Simulation summary

## zinc-blende GaAs [No. 216], Ga-site Y, global-minimum configuration found for each charge state
DFT (r2SCAN) results
Ω_rel at q = 0: 21.1 Å3
slope of the defect formation energy versus biaxial strain in the (001) plane (tensile positive) for charge state 0: -109 meV/%
dE_f/dε (uniaxial stress ∥ [110], tensile ε > 0, q = 0): -54 meV/%